First-principles data

Q: What does r²SCAN give for CaPd5Sn in P4/mmm?
A: The shear modulus is 35.7 GPa, the Young's modulus is 97.2 GPa, the Poisson ratio is 0.36, the density is 9.11 g/cm³, the hydrostatic bulk modulus is 117 GPa and the universal anisotropy index is 1.1.

Task: estimate the r²SCAN result for AgMgCr4Se8 in F-43m.
Answer: shear modulus 16.9 GPa, Young's modulus 47.0 GPa, Poisson ratio 0.39, density 5.27 g/cm³, hydrostatic bulk modulus 71.0 GPa and universal anisotropy index 0.12

Task: estimate the r²SCAN result for BaMgAuAl2 in Imm2.
Answer: shear modulus 29.9 GPa, Young's modulus 76.2 GPa, Poisson ratio 0.27, density 5.62 g/cm³, hydrostatic bulk modulus 56.0 GPa and universal anisotropy index 0.33

Task: estimate the r2SCAN+rVV10 result for CuTa2F12 in P-1.
Answer: shear modulus 15.9 GPa, Young's modulus 39.4 GPa, Poisson ratio 0.24, density 5.54 g/cm³, hydrostatic bulk modulus 24.2 GPa and universal anisotropy index 0.94

Q: What does r²SCAN give for ScCr4Al8 in I4/mmm?
A: The shear modulus is 84.1 GPa, the Young's modulus is 196 GPa, the Poisson ratio is 0.17, the density is 3.80 g/cm³, the hydrostatic bulk modulus is 97.7 GPa and the universal anisotropy index is 0.08.

Task: estimate the r2SCAN+rVV10 result for C6H3OP in Pnma.
Answer: shear modulus 5.6 GPa, Young's modulus 14.5 GPa, Poisson ratio 0.28, density 1.37 g/cm³, hydrostatic bulk modulus 10.8 GPa and universal anisotropy index 2.4

Q: What does r²SCAN give for La2Co2Si in C2/c?
A: The shear modulus is 25.7 GPa, the Young's modulus is 69.4 GPa, the Poisson ratio is 0.35, the density is 7.17 g/cm³, the hydrostatic bulk modulus is 72.4 GPa and the universal anisotropy index is 1.5.

Task: estimate the r2SCAN+U result for Ba4CaCu2Cr4F28 in C2.
Answer: shear modulus 19.9 GPa, Young's modulus 52.5 GPa, Poisson ratio 0.32, density 4.50 g/cm³, hydrostatic bulk modulus 48.9 GPa and universal anisotropy index 1.0

Q: What does r2SCAN+rVV10 give for CsGdZnTe3 in Cmcm?
A: The shear modulus is 14.0 GPa, the Young's modulus is 34.8 GPa, the Poisson ratio is 0.24, the density is 5.68 g/cm³, the hydrostatic bulk modulus is 21.0 GPa and the universal anisotropy index is 1.3.
Measurements on it find a density of 5.679 g/cm³ (orthorhombic, 153 K, calculated from X-ray cell).

Q: What does r²SCAN give for Ag2GeSeS2 in Cmc21?
A: The shear modulus is 13.8 GPa, the Young's modulus is 38.2 GPa, the Poisson ratio is 0.38, the density is 5.07 g/cm³, the hydrostatic bulk modulus is 54.3 GPa and the universal anisotropy index is 0.14.

Q: What does r²SCAN give for Mg2AgGa3 in Pmm2?
A: The shear modulus is 18.7 GPa, the Young's modulus is 51.2 GPa, the Poisson ratio is 0.37, the density is 5.60 g/cm³, the hydrostatic bulk modulus is 62.9 GPa and the universal anisotropy index is 0.57.

Q: What does r²SCAN give for Tb2Rh3Si5 in C2/c?
A: The shear modulus is 74.3 GPa, the Young's modulus is 193 GPa, the Poisson ratio is 0.30, the density is 7.82 g/cm³, the hydrostatic bulk modulus is 158 GPa and the universal anisotropy index is 0.28.

Q: What does r²SCAN give for Ti2TaRu3 in P4/mmm?
A: The shear modulus is 109 GPa, the Young's modulus is 284 GPa, the Poisson ratio is 0.30, the density is 10.8 g/cm³, the hydrostatic bulk modulus is 241 GPa and the universal anisotropy index is 0.12.

Task: estimate the r²SCAN result for Ca5Cu2Rh2O12 in P1.
Answer: shear modulus 39.4 GPa, Young's modulus 104 GPa, Poisson ratio 0.32, density 4.54 g/cm³, hydrostatic bulk modulus 95.7 GPa and universal anisotropy index 1.2

Q: What does r²SCAN give for MgZn2Ga8 in C2/m?
A: The shear modulus is 7.9 GPa, the Young's modulus is 22.6 GPa, the Poisson ratio is 0.43, the density is 6.21 g/cm³, the hydrostatic bulk modulus is 51.7 GPa and the universal anisotropy index is 2.2.

Q: What does r²SCAN give for V4Sn2CN in P-3m1?
A: The shear modulus is 71.1 GPa, the Young's modulus is 183 GPa, the Poisson ratio is 0.29, the density is 7.11 g/cm³, the hydrostatic bulk modulus is 143 GPa and the universal anisotropy index is 0.07.

Task: estimate the r²SCAN result for ZrNiAs in P-6m2.
Answer: shear modulus 82.1 GPa, Young's modulus 211 GPa, Poisson ratio 0.28, density 7.79 g/cm³, hydrostatic bulk modulus 157 GPa and universal anisotropy index 0.16

Task: estimate the r2SCAN+rVV10 result for NbIrSe4 in Cm.
Answer: shear modulus 21.4 GPa, Young's modulus 55.5 GPa, Poisson ratio 0.30, density 7.60 g/cm³, hydrostatic bulk modulus 33.1 GPa and universal anisotropy index 14

Task: estimate the r2SCAN+U result for hulsite (Fe3O2(BO3)).
Answer: shear modulus 62.4 GPa, Young's modulus 167 GPa, Poisson ratio 0.34, density 4.75 g/cm³, hydrostatic bulk modulus 173 GPa and universal anisotropy index 1.1
In the lab, Fe3O2(BO3) (paigeite, Pbam) shows a density of 4.7 g/cm³.

Task: estimate the r²SCAN result for Nd3Co3Ga in Cmcm.
Answer: shear modulus 18.4 GPa, Young's modulus 50.8 GPa, Poisson ratio 0.38, density 7.72 g/cm³, hydrostatic bulk modulus 69.0 GPa and universal anisotropy index 0.61

Task: estimate the r2SCAN+U result for Ni2FeTi3(PO4)6 in R3.
Answer: shear modulus 58.1 GPa, Young's modulus 153 GPa, Poisson ratio 0.32, density 3.41 g/cm³, hydrostatic bulk modulus 138 GPa and universal anisotropy index 0.10

Q: What does r²SCAN give for Sc8C3O4N in R-3m?
A: The shear modulus is 135 GPa, the Young's modulus is 325 GPa, the Poisson ratio is 0.20, the density is 4.19 g/cm³, the hydrostatic bulk modulus is 181 GPa and the universal anisotropy index is 0.05.

Task: estimate the r2SCAN+U result for K2UF6 in P-62m.
Answer: shear modulus 23.7 GPa, Young's modulus 61.7 GPa, Poisson ratio 0.30, density 5.18 g/cm³, hydrostatic bulk modulus 51.6 GPa and universal anisotropy index 0.76
In the lab, K2UF6 (P-62m) shows a density of 5.1 g/cm³ (β1, hexagonal, X-ray diffraction).

Task: estimate the r²SCAN result for V5Cr4Au in P4/mmm.
Answer: shear modulus 55.9 GPa, Young's modulus 147 GPa, Poisson ratio 0.32, density 8.16 g/cm³, hydrostatic bulk modulus 134 GPa and universal anisotropy index 0.51

Task: estimate the r2SCAN+U result for FeSbO4 in I-4m2.
Answer: shear modulus 66.9 GPa, Young's modulus 177 GPa, Poisson ratio 0.32, density 5.39 g/cm³, hydrostatic bulk modulus 162 GPa and universal anisotropy index 0.94
Measurements on FeSbO4 (rutile, P42/mnm) find a density of 6 g/cm³ (powder).

Task: estimate the r²SCAN result for BaAgAuGe2 in I-4m2.
Answer: shear modulus 34.7 GPa, Young's modulus 89.2 GPa, Poisson ratio 0.28, density 8.54 g/cm³, hydrostatic bulk modulus 68.9 GPa and universal anisotropy index 0.33

Task: estimate the r²SCAN result for Ca2AgSn2 in C2/m.
Answer: shear modulus 29.5 GPa, Young's modulus 73.7 GPa, Poisson ratio 0.25, density 5.23 g/cm³, hydrostatic bulk modulus 48.5 GPa and universal anisotropy index 0.13

Task: estimate the r2SCAN+rVV10 result for Ca2Sn2Bi3 in C2/m.
Answer: shear modulus 15.5 GPa, Young's modulus 41.0 GPa, Poisson ratio 0.32, density 6.94 g/cm³, hydrostatic bulk modulus 37.9 GPa and universal anisotropy index 0.99

Task: estimate the r²SCAN result for LaFe2Si in R-3m.
Answer: shear modulus 40.9 GPa, Young's modulus 107 GPa, Poisson ratio 0.31, density 6.13 g/cm³, hydrostatic bulk modulus 91.7 GPa and universal anisotropy index 3.0

Task: estimate the r²SCAN result for MgTiIrZn in F-43m.
Answer: shear modulus 53.0 GPa, Young's modulus 142 GPa, Poisson ratio 0.34, density 9.07 g/cm³, hydrostatic bulk modulus 147 GPa and universal anisotropy index 1.5

Q: What does r²SCAN give for UWB4 in Cmmm?
A: The shear modulus is 205 GPa, the Young's modulus is 479 GPa, the Poisson ratio is 0.17, the density is 12.2 g/cm³, the hydrostatic bulk modulus is 240 GPa and the universal anisotropy index is 0.30.

Task: estimate the r2SCAN+U result for AgMgNiF6 in C2/c.
Answer: shear modulus 28.1 GPa, Young's modulus 75.5 GPa, Poisson ratio 0.34, density 4.57 g/cm³, hydrostatic bulk modulus 77.4 GPa and universal anisotropy index 0.57